First-principles data

Task: estimate the hybrid DFT (HSE06) result for AgAlSe2 (silver aluminum diselenide) in Ibam (remark: doubtful: it relaxed to a cell whose proportions differ from the given one's by over 8%).
Answer: electron effective mass 0.26 electron masses

Task: estimate the optPBE-vdW result for Ga3Al2P4As in R3m.
Answer: hole mass (harmonic mean over directions) 0.226 m_e

Q: What does rVV10 give for NiPtSi2 in Pmc21 (on the lattice of IrPtSi2)?
A: The density of states within about 0.2 eV of the Fermi level is 0.316 states/eV per atom.

Q: What does DFT (r2SCAN) give for Sr3Pb5O8 in Cm?
A: The volume is 18.2 Å³ per atom.

Q: What does MACE-MPA-0 (machine-learned potential) give for Ba2MgSeO6 in Fm-3m (-2.4% biaxial strain in the (001) plane)?
A: The energy relative to the unstrained cell is 8.884 meV/atom and the mean in-plane stress, positive in tension is -4.777 GPa.

Task: estimate the hybrid DFT (HSE06) result for wolframite nickel tungsten oxide (-2% biaxial strain in the (010) plane).
Answer: magnetic moment 0.33 μB per atom

Q: What does hybrid DFT (HSE06) give for Pd5Cu4 in I4/mmm (+2% biaxial strain in the (100) plane, other dimensions held)?
A: The calculated band gap is 0.00 eV.

Task: estimate the hybrid DFT (HSE06) result for OsP4 (osmium tetraphosphide) in C2221.
Answer: electron effective mass 0.33 electron masses

Task: estimate the PET-MAD-S 1.6 (machine-learned potential) result for Ga3PAsSb in P3m1 (P3m1 order with 33% unlike pairs).
Answer: volume 23.9 Å³ per atom

Task: estimate the PET-MAD-S 1.6 (machine-learned potential) result for TaNbAsBi in Cm.
Answer: lowest optical phonon at the zone centre (negative if imaginary) 79.45 cm⁻¹

Task: estimate the DFT (r2SCAN) result for Hf3Zr3PtSb2 in P-62m (+2% biaxial strain in the (0001) plane) (remark: doubtful).
Answer: energy relative to the unstrained cell 12.63 meV/atom

Task: estimate the DFT (LDA) result for C10H4N4S4 in P21/c (at 4 GPa).
Answer: hole mass (harmonic mean over directions) 0.930 m_e